{"formula": "Zr2IrAuSn2 (11-20) surface", "sg": "R3m", "case": "6.8 Å film", "xc": "PET-MAD-S 1.6+D3(BJ) (machine-learned potential)", "surface formation energy [J m-2]": 2.0}
{"formula": "Zr3Si3N8", "sg": "R3", "case": "neutral O interstitial, 28-atom cell, from the pure elements", "xc": "SevenNet-l3i5 (machine-learned potential)", "E_form [eV]": -0.7}
{"formula": "MoSiC2 (11-20) surface", "sg": "P3m1", "case": "6.2 Å film", "xc": "DFT (LDA)", "workfunction [eV]": 4.9}
{"formula": "La2MnGa6", "sg": "Fm-3m", "xc": "DFT (PBEsol)", "total magnetic moment per atom [μB/atom]": 0.3}
{"formula": "IrPdGe (100) surface", "sg": "P4/nmm", "case": "7.7 Å film", "xc": "DFT (PBEsol)", "workfunction [eV]": 5.0}
{"formula": "GaAl2P3 (010) surface", "sg": "Imm2", "case": "17.4 Å film", "xc": "MACE-MPA-0+D3(BJ) (machine-learned potential)", "surface formation energy [J m-2]": 1.1}
{"formula": "Bi4S3Te3", "case": "sheet", "xc": "revPBE+D3(BJ)", "EA [eV]": 4.9}
{"formula": "Pt2Ga3", "sg": "P-3m1", "case": "Au(Pt) center, 1 in 12", "xc": "SevenNet-0 (machine-learned potential)", "ΔE_sub [eV]": 1.0}
{"formula": "WSeTe", "sg": "R3m", "case": "sheet, 1 layer", "xc": "PBE+D3(BJ)", "remark": "doubtful", "EA [eV]": 3.8}
{"formula": "K2TiF6", "sg": "P-3m1", "expt.": "a = 5.715, c = 4.656 Å (trigonal), density = 3.012 g/cm³ (trigonal, 288 K)", "xc": "DFT (PBE)", "lattice constant a [Å]": 5.815, "lattice constant c [Å]": 4.771, "density [g/cm³]": 2.853, "average nearest-neighbour interatomic distance [Å]": 2.113, "closest atom–atom distance [Å]": 1.894}
{"formula": "ordered W0.5Mo0.5S2", "sg": "P-6m2", "case": "Sb(Mo) center, under +2% of biaxial strain in the (0001) plane, 1 in 4", "xc": "PBE+D3(BJ)", "remark": "doubtful", "total spin moment m_s of the cell [Bohr magnetons]": 0.926, "largest single-site spin moment (m_max) [Bohr magnetons]": 0.191}
{"formula": "CdMnS2 (100) surface", "sg": "Pmn21", "case": "6.1 Å film", "expt.": "bulk Mn0.5Cd0.5S (alloy): optical gap = 2.24 eV (powder, direct-gap plot, (αhν)^2, diffuse reflectance Tauc plot)", "xc": "DFT (PBE)", "theoretical bandgap [eV]": 0.6}